Calculated properties

PBEsol on HSE06 geometries predicts that the (N_O–La_Zr) defect complex in O₄SiZr (space group No. 141) (charge 0, spin 1, about Cs symmetry, nucleus: O with 1 Si at 1.60 Å and 2 Zr at 2.14 to 2.27 Å, 2.69 Å from the atom with the most spin, mean of 2 alike) (remark: the ground state is unsure) has an isotropic ¹⁷O hyperfine constant A_iso of -1.18 MHz, a ¹⁷O dipolar hyperfine coupling T (A∥ = a_iso + 2T) of -3.93 MHz and a spin-up minus spin-down electron count in the atom's Voronoi cell of 0.047 electrons.
r²SCAN on HSE06 geometries gives the (Ta_Zr–Si_Zr) defect complex in monoclinic O₂Zr (charge 0, spin 1/2, about C1 symmetry, nucleus: O with 1 Si at 1.67 Å and 2 Zr at 2.12 to 2.20 Å, 1.67 Å from the atom with the most spin) (remark: this charge is never the stable one; in a test radical the isotropic part was over 25% off the all-electron value) an isotropic ¹⁷O hyperfine constant A_iso of -49.0 MHz and a ¹⁷O dipolar hyperfine coupling T (A∥ = a_iso + 2T) of -9.03 MHz.
PBEsol on HSE06 geometries predicts that the (Ga_Si–As_Si) defect complex in alpha-quartz O₂Si (space group No. 154) (charge +1, spin 1/2, about C1 symmetry, nucleus: O with 2 Si at 1.59 to 1.64 Å, 2.54 Å from the atom with the most spin) (remark: HSE06, which gave the structure, may spread the hole too far) has an isotropic ¹⁷O hyperfine constant A_iso of -1.12 MHz, a ¹⁷O dipolar hyperfine coupling T (A∥ = a_iso + 2T) of -12.4 MHz, an oxygen-17 quadrupole coupling constant (QCC) of -4.73 MHz and a spin-up minus spin-down electron count in the atom's Voronoi cell of 0.075 electrons.
HSE06 gives the (Hᵢ–Si_Y) defect complex in cubic O₃Y₂ (charge +1, spin 1/2, on the Y site with 6 O at a mean 2.28 Å, about C1 symmetry, nucleus: O with 3 Y at 2.20 Å, 2.9 Å from the atom with the most spin) (remark: this charge is never the stable one) an isotropic ¹⁷O hyperfine constant A_iso of -19.9 MHz, a ¹⁷O dipolar hyperfine coupling T (A∥ = a_iso + 2T) of -4.75 MHz, an oxygen-17 quadrupole coupling constant (QCC) of 0.62 MHz, an EFG asymmetry parameter η of 0.71, a spin-up minus spin-down electron count in the atom's Voronoi cell of 0.034 electrons and a local s-channel spin population (PAW-sphere projection) of 0.002 electrons.
r²SCAN on HSE06 geometries predicts that the (Sc_Mg–B_Mg) defect complex in MgO (charge +1, spin 1/2, about Cs symmetry, nucleus: O with 4 Mg at 1.98 to 2.12 Å and 1 Sc at 2.04 Å, 2.76 Å from the atom with the most spin, mean of 2 alike) (remark: in a test radical the isotropic part was over 25% off the all-electron value) has an isotropic ¹⁷O hyperfine constant A_iso of -45.1 MHz and a ¹⁷O dipolar hyperfine coupling T (A∥ = a_iso + 2T) of -5.15 MHz.
PBEsol on HSE06 geometries predicts that Ga on Hf's site next to Ta on Hf's site in HfZrO4 (space group Pc) (polar orthorhombic phase, Hf and Zr in alternate (001) planes, charge -1, spin 1/2, about C1 symmetry, nucleus: O with 1 Ga at 2.06 Å, 2 Zr at 2.16 to 2.29 Å and 1 Ta at 2.25 Å, 2.25 Å from the atom with the most spin) has an isotropic ¹⁷O hyperfine constant A_iso of 0.91 MHz, a ¹⁷O dipolar hyperfine coupling T (A∥ = a_iso + 2T) of -3.46 MHz, an oxygen-17 quadrupole coupling constant (QCC) of -2.10 MHz and a spin-up minus spin-down electron count in the atom's Voronoi cell of 0.036 electrons.
DD-PBE0 on HSE06 geometries predicts that the (Ti_Hf–Al_Hf) defect complex in monoclinic HfO₂ (charge 0, spin 1/2, about C1 symmetry, nucleus: O with 3 Hf at 2.02 to 2.16 Å, 2.97 Å from the atom with the most spin) (remark: a lower, rearranged state exists) has an isotropic ¹⁷O hyperfine constant A_iso of -2.92 MHz, a ¹⁷O dipolar hyperfine coupling T (A∥ = a_iso + 2T) of -3.76 MHz, an oxygen-17 quadrupole coupling constant (QCC) of -0.86 MHz and a spin-up minus spin-down electron count in the atom's Voronoi cell of 0.020 electrons.
r²SCAN on HSE06 geometries predicts that Ag on Zn's site next to Si on Zn's site in wurtzite ZnO (space group P63mc) (charge +2, spin 1/2, about C1 symmetry, nucleus: O with 3 Zn at 1.95 to 2.00 Å and 1 Ag at 2.13 Å, 2.13 Å from the atom with the most spin) (remark: in a test radical the isotropic part was over 25% off the all-electron value) has an isotropic ¹⁷O hyperfine constant A_iso of -53.0 MHz and a ¹⁷O dipolar hyperfine coupling T (A∥ = a_iso + 2T) of -35.5 MHz.
HSE06 predicts that the (Zn_In–Si_In) defect complex in bixbyite In₂O₃ (charge +1, spin 1/2, on the In site with 6 O at a mean 2.19 Å and the In site with 6 O at a mean 2.19 Å, about C1 symmetry, nucleus: O with 3 In at 2.12 to 2.20 Å and 1 O at 2.23 Å, with the most spin) (remark: a lower, rearranged state exists) has an isotropic ¹⁷O hyperfine constant A_iso of -69.4 MHz, a ¹⁷O dipolar hyperfine coupling T (A∥ = a_iso + 2T) of -90.4 MHz, an oxygen-17 quadrupole coupling constant (QCC) of -7.60 MHz, an EFG asymmetry parameter η of 0.07, a spin-up minus spin-down electron count in the atom's Voronoi cell of 0.569 electrons and a local s-channel spin population (PAW-sphere projection) of 0.013 electrons.
HSE06 predicts that Y on Al's site next to Y on Al's site in α-Al2O3 (space group R-3c) (charge +2, spin 1, about C1 symmetry, nucleus: O with 4 Al at 1.88 to 2.02 Å, 2.46 Å from the atom with the most spin) has an isotropic ¹⁷O hyperfine constant A_iso of -7.36 MHz, a ¹⁷O dipolar hyperfine coupling T (A∥ = a_iso + 2T) of -9.29 MHz, an oxygen-17 quadrupole coupling constant (QCC) of -1.16 MHz, an EFG asymmetry parameter η of 0.49, a spin-up minus spin-down electron count in the atom's Voronoi cell of 0.106 electrons and a local s-channel spin population (PAW-sphere projection) of 0.003 electrons.
r²SCAN on HSE06 geometries gives the Bi_Si defect in sinoite (N₂OSi₂) (charge 0, spin 1/2, about C1 symmetry, nucleus: O with 1 Si at 1.63 Å and 1 Bi at 2.10 Å, with the most spin) (remark: in a test radical the isotropic part was over 25% off the all-electron value) an isotropic ¹⁷O hyperfine constant A_iso of -97.6 MHz and a ¹⁷O dipolar hyperfine coupling T (A∥ = a_iso + 2T) of -50.5 MHz.
PBEsol on HSE06 geometries predicts that the Mn_Hf defect in HfO₄Si (space group No. 141) (charge +1, spin 2, about Cs symmetry, nucleus: O with 1 Si at 1.57 Å and 1 Hf at 2.07 Å, 2.74 Å from the atom with the most spin) (remark: the ground state is unsure) has an isotropic ¹⁷O hyperfine constant A_iso of -4.86 MHz, a ¹⁷O dipolar hyperfine coupling T (A∥ = a_iso + 2T) of -7.17 MHz, an oxygen-17 quadrupole coupling constant (QCC) of 3.54 MHz and a spin-up minus spin-down electron count in the atom's Voronoi cell of 0.178 electrons.
DD-PBE0 on HSE06 geometries gives Al on La's site next to F on O's site in hexagonal La2O3 (space group P-3m1) (charge 0, spin 1/2, on the O site with 6 La at a mean 2.73 Å, about C1 symmetry, nucleus: O with 4 La at 2.33 to 2.39 Å, 2.39 Å from the atom with the most spin) (remark: the cell is far too small for this state) an isotropic ¹⁷O hyperfine constant A_iso of -1.92 MHz, a ¹⁷O dipolar hyperfine coupling T (A∥ = a_iso + 2T) of -3.94 MHz, an oxygen-17 quadrupole coupling constant (QCC) of 0.88 MHz and a spin-up minus spin-down electron count in the atom's Voronoi cell of 0.074 electrons.
DD-PBE0 on HSE06 geometries predicts that the (Mg_Ga–Fe_Ga) defect complex in β-Ga₂O₃ (charge +1, spin 3/2, on the Ga site with 6 O at a mean 2.00 Å and the Ga site with 6 O at a mean 2.00 Å, about C1 symmetry, nucleus: O with 1 Fe at 1.75 Å, 1 Ga at 1.92 Å and 1 Mg at 2.17 Å, 1.75 Å from the atom with the most spin) (remark: the ground state is unsure) has an isotropic ¹⁷O hyperfine constant A_iso of -11.1 MHz, a ¹⁷O dipolar hyperfine coupling T (A∥ = a_iso + 2T) of 10.5 MHz, an oxygen-17 quadrupole coupling constant (QCC) of -7.27 MHz and a spin-up minus spin-down electron count in the atom's Voronoi cell of 0.144 electrons.
DD-PBE0 on HSE06 geometries gives the (V_Ga–W_In) defect complex in GaInO₄Zn (space group No. 10) (Ga and Zn ordered in rows, charge -1, spin 1/2, on the In site with 6 O at a mean 2.19 Å, about C1 symmetry, nucleus: O with 1 W at 1.98 Å, 1 Zn at 2.08 Å and 2 In at 2.22 to 2.23 Å, 1.98 Å from the atom with the most spin) (remark: sensitive to the k-mesh) an isotropic ¹⁷O hyperfine constant A_iso of -1.77 MHz, a ¹⁷O dipolar hyperfine coupling T (A∥ = a_iso + 2T) of -6.73 MHz, an oxygen-17 quadrupole coupling constant (QCC) of 1.43 MHz and a spin-up minus spin-down electron count in the atom's Voronoi cell of 0.050 electrons.
r²SCAN on HSE06 geometries gives the Ni_Sn defect in cassiterite (O₂Sn) (charge +1, spin 1/2, about C2v symmetry, nucleus: O with 1 Ni at 1.91 Å and 2 Sn at 2.09 to 2.11 Å, 2.66 Å from the atom with the most spin, mean of 4 alike) (remark: in a test radical the isotropic part was over 25% off the all-electron value) an isotropic ¹⁷O hyperfine constant A_iso of -4.21 MHz and a ¹⁷O dipolar hyperfine coupling T (A∥ = a_iso + 2T) of -7.17 MHz.